First-principles data

Experiment gives HgSe (F-43m) a band gap of 0.0 eV (zero-gap material).
Task: estimate the HSE06 result for HgSe (mercuric selenide) in I4_1/acd.
Answer: calculated minimum vertical gap between the valence and conduction bands 1.82 eV

Q: What does r²SCAN+U give for BaFe2O4 (barium monoferrite) in F-43m?
A: The calculated minimum vertical gap between the valence and conduction bands is 3.51 eV.